LaZn9In2 (R-3m) by r2SCAN → In 5s orbital occupancy per atom 1.5, centroid of the occupied In 5s PDOS (EF = 0) -5.40 eV, In 5p orbital occupancy per atom 2.8, centroid of the occupied In 5p PDOS (EF = 0) -3.66 eV
CrCoNiRh (Pmmm) by r2SCAN → bare conduction-electron plasma energy Ep 4.79 eV, lowest bare plasma energy over all polarisations 4.63 eV, LSPR quality factor −ε′/ε″ (λ = 633 nm) 0.14, αs (opaque sample) 32 %, luminous transmittance T_lum for a 10 nm thin film 9 %, bandwidth of hyperbolic dispersion 0.00 eV
Ti(HPO3)2 (P-3) by r²SCAN+U+rVV10 → Ti 3d orbital occupancy per atom 1.9, centroid of the occupied Ti 3d PDOS (E_VBM = 0) -3.60 eV, H 1s orbital occupancy per atom 1.0, centroid of the occupied H 1s PDOS (E_VBM = 0) -3.58 eV, P 3p orbital occupancy per atom 1.4, centroid of the occupied P 3p PDOS (E_VBM = 0) -4.98 eV
Li2TlSbCl6 (R-3) by r²SCAN+rVV10 → Li-site Vzz 0.00 ×10²¹ V/m², Tl-site Vzz -9.46 ×10²¹ V/m², η of the EFG at Tl 0.00, Sb-site Vzz 1.56 ×10²¹ V/m², η of the EFG at Sb 0.00, magnitude of the Sb quadrupole coupling constant 20.4 MHz
TeSe (Fddd) by r²SCAN+rVV10 shifted to the HSE06 gap → refractive index in the long-wavelength limit 2.67, electronic part of the relative permittivity (εel) 7.12, refractive index n (λ = 589 nm) 3.06, long-wavelength refractive-index anisotropy 0.582, refractive-index anisotropy at 589 nm 0.706, direct absorption onset at α = 1 μm⁻¹ 1.33 eV [lab value: TeSe (phase not stated): refractive index = 2.8 (film, at 550 nm)]
Tl12O5Se (C2/m) by r²SCAN+rVV10 → Tl 6s orbital occupancy per atom 1.6, centroid of the occupied Tl 6s PDOS (E_VBM = 0) -4.42 eV, Tl 6p orbital occupancy per atom 1.0, centroid of the occupied Tl 6p PDOS (E_VBM = 0) -3.19 eV, O 2p orbital occupancy per atom 4.9, centroid of the occupied O 2p PDOS (E_VBM = 0) -2.42 eV
Sr3Ca5Mn7TiO24 (Cm) by r²SCAN+U shifted to the HSE06 gap → refractive index in the long-wavelength limit 2.53, electronic part of the relative permittivity (εel) 6.41, refractive index n (λ = 589 nm) 2.84, long-wavelength refractive-index anisotropy 0.018, refractive-index anisotropy at 589 nm 0.047, direct absorption onset at α = 1 μm⁻¹ 2.50 eV
Sr6ZnOs2O12 (C2/m) by r2SCAN → formation energy from the elements -2.41 eV per atom